{"formula": "LiCdHgGaTe4", "sg": "No. 82", "xc": "PET-MAD-S 1.6 (machine-learned potential)", "bulk modulus B_0 [GPa]": 33}